Simulation summary

the reaction MoOCl3* → MoOCl2* + Cl* on Mo(110) precovered with 8.0 Cl per nm², 1.12 nm² cell | rev-vdW-DF2 (remark: this method missed its lab check on clean surfaces' barriers; the barrier may be too high, as the path starts above the reactants' lowest state) | energy of the transition state relative to the gas-phase reactant: -0.08 eV | energy of the transition state less that on the clean surface, both relative to the gas: 5.08 eV
otherwise clean GaP(110) surface, reaction Cl* + H* → HCl(g) (recombinative desorption) at two bonded surface atoms (Ga-Cl and P-H), 1.25 nm² cell | r²SCAN+rVV10 (remark: its k-points omit Γ, so the gap may be too wide) | highest occupied level of the slab (before the step, relative to vacuum): -6.01 eV | lowest unoccupied level of the slab (before the step, relative to vacuum): -4.10 eV | highest occupied level of the slab (after the step, with any gaseous product gone, relative to vacuum): -5.79 eV
hydroxylated m-HfO2(-111) with 2.3 terminal and 2.3 bridging OH groups per nm², band of the S-O stretch of O bonded to S (one mode per cell) at the reacting site after the step OH* + MeSO3H → O3SMe* + H2O, 1.3 nm² cell | DFT (PBEsol) (remark: not checked against measurements; the product may have lower forms) | infrared intensity (per cell, field normal to the surface): 32 km/mol
α-Al2O3 in R-3c, C on O's site next to Zr on Al's site, in its lowest form at each charge | DD-r²SCAN (remark: not checked against measurements) | relaxation volume (charge 0): 15.6 Å³
Si at the Σ3 (110) twist grain boundary in bcc W, substituting for W, 2.35 solute atoms per nm² | PBEsol + Landauer transport (remark: the same calculation in r2SCAN missed its lab check on pure metals' clean boundaries; the functionals differ widely on the added resistance; may not be converged) | specific resistance added to the clean boundary's: 0.17 fΩ m² | specific resistance: 1.51 fΩ m² | mean electron reflection probability: 57.3 % | Landauer conductance per area: 0.3783 ×10¹⁵ S/m²
beta-Si3N4 in P63/m, As on Si's site, charge -3, As relaxed off the site, like an interstitial beside a vacancy, no free-carrier scattering, averaged over directions | PBEsol (partly with r²SCAN force constants) + T-matrix and Boltzmann transport (remark: the same calculation in r2SCAN missed its lab check on dopants that give free carriers; the defect's scattering is probably a little low; rough, as it's largely extrapolated to long waves; this method makes the pure crystal's conductivity far too high) | lattice thermal conductivity at 300 K (1e21 defects/cm³): 17.7 W/(m K)
(101) surface of α-cristobalite SiO2 bearing 2.4 trimethylsiloxy and 2.4 OH groups per square nanometer, C atom (in C5H5F3O2; bonded to 3 F and C) of reacted trifluoroacetylacetone (enol) (turned into C6H8F3O2 (with CH3 from the slab, on Si)), coverage 0.61 per nm² | PBEsol ΔSCF on r²SCAN+rVV10 geometries (remark: not checked against measurements; one of several forms of this termination; other products may be lower) | core-level C 1s binding-energy shift (relative to C bonded to 3 F and C in gaseous Htfac): -1.54 eV
Si–Ge bond cleavage in SiH2(GeH3)-GeH3 (a cluster model of SiGe) by HF2⁻ in aqueous solution, 6 further explicit waters, etchant at 1 mol/L, associative path | ωB97M-V/SMD//B3LYP-D4 (remark: this method missed its lab check) | electronic energy of the reactant complex relative to the separated reactants: -11.0 kJ/mol | electronic energy of the first transition state relative to the separated reactants (Si-F forms): 18.6 kJ/mol | electronic energy of the first intermediate relative to the separated reactants (adduct): 15.1 kJ/mol | electronic energy of the second intermediate relative to the separated reactants (with the bond broken and a new group on the center): 33.9 kJ/mol | electronic energy of the third intermediate relative to the separated reactants (with the bond broken and a new group on the center): 31.3 kJ/mol | electronic energy of the fourth transition state relative to the separated reactants (H transfer): 27.3 kJ/mol
initially bare GaN(10-10) after substitution of 1.0 N per nm², each by 3 Br, reaction N(surface) + 3 HBr(g) → 3 Br(surface) + NH3(g), 0.99 nm² cell | RPBE//r²SCAN+rVV10 (remark: not checked against measurements) | mean reaction energy (from zero up to this coverage): -3.46 eV
ligand redistribution Ru(CH3)2Cl2(g) + Al(CH3)3(g) → Ru(CH3)3Cl(g) + Al(CH3)2Cl(g) | PBE0-D3(BJ)//ωB97X-D3(BJ) (remark: not checked against measurements) | reaction enthalpy at 298 K: -76.0 kJ/mol
Ge(111) terminated with one F per outermost Ge atom, etch step (*Ge)2GeF2 + HCl(g) → (*Ge)GeClF2 + *GeH (HCl breaking the Ge-Ge back bond; once the site has reacted with 1 F2), 1.25 nm² cell | r²SCAN+rVV10 (remark: an adsorbed atom starts beneath the surface; other bonds change too) | zero-point correction to the activation barrier (from the adsorbed state): -0.04 eV | zero-point correction to the transition-state energy (relative to the separated reactants): 0.00 eV | zero-point correction to the reaction energy (from the separated reactants to the product): 0.06 eV
wurtzite ZnO in P63mc, N on O's site next to a vacancy of Zn, charge -2, Cs symmetry | RPBE at r²SCAN's lattice | mean distance from N to 3 Zn neighbours (for the defect's N): 1.897 Å
single Sc atom on freestanding 1T-HfSe2 monolayer with two Se vacancies at nearest sites on opposite faces, at the transition state for passing through | r²SCAN+rVV10 (remark: the spin state depends on the k-mesh) | Hirshfeld moment of Sc: 0.39 μB | net spin moment: 1 μB
hexagonal La2O3 in P-3m1, C on La's site, net spin 0 μB at charge +1 and 1 μB at charge 0 | DD-r²SCAN (remark: one charge is never the lowest (negative U)) | mass-weighted displacement ΔQ between the charge states (+1/0): 3.41 amu^½ Å | largest displacement of an atom between the charge states (+1/0): 0.19 Å
the reaction Rh(hfac)(CO)2* → Rh(hfac)(CO)* + CO* on Rh(111) precovered with 10.2 Si per nm², 1.57 nm² cell, hfac: hexafluoroacetylacetonate | harmonic transition-state theory on rev-vdW-DF2 (remark: this method missed its lab check on clean surfaces' barriers; the barrier may be too high, as the path starts above the reactants' lowest state; may be too fast, as any rise to the separated fragments isn't counted) | log10 of the reaction probability per collision from the gas (300 °C): 0.0
HfZrO4 in #7, Y–Ta defect pair (Y_Hf–Ta_Hf), polar orthorhombic phase, Hf and Zr in alternate (001) planes, charge +1, spin 1/2, about C1 symmetry, nucleus: O with 1 Hf at 2.03 Å, 1 Zr at 2.14 Å, 1 O at 2.33 Å and 1 Y at 2.42 Å, 2.33 Å from the atom with the most spin | HSE06 hybrid DFT (remark: a lower, rearranged state exists) | isotropic ¹⁷O hyperfine coupling a: -43.3 MHz | axial ¹⁷O hyperfine coupling b (A∥ = a + 2b): -61.0 MHz | quadrupole coupling eQVzz/h of ¹⁷O: -6.26 MHz | field-gradient asymmetry η: 0.45 | net spin on the atom (in its Voronoi cell): 0.380 electrons | net s spin on the atom (in its PAW sphere): 0.008 electrons